DFT results

Crystal, Space group, Theory, Remark, Frequency ω of the mode with the highest IR intensity at the HSE06 level [cm⁻¹]
Mg4MnTe4Se, I-4, HSE06, with a line 97% as strong at 233 cm⁻¹, 258